Simulation summary

Formula & Space group & System & Method & Result \\
\hline
LaMg7 & P4/mmm, #123 & biaxial ε∥ = +1%, (001) plane & PBE+D4 & electronic density of states at the Fermi level N(EF) 0.471 states/eV per atom; average in-plane stress (σxx + σyy)/2 (tensile > 0) 0.529 GPa \\
ReWO6 & P4/mmm, #123 & 3 GPa & DFT (PBEsol) & electronic density of states at the Fermi level N(EF) 0.163 states/eV per atom \\